Computed values

Formula  Space group  Functional  Remark  top zone-centre optical mode [1/cm]
Zr3MoCu2  #123  PET-OMat-S (machine-learned potential)  without LO-TO splitting  205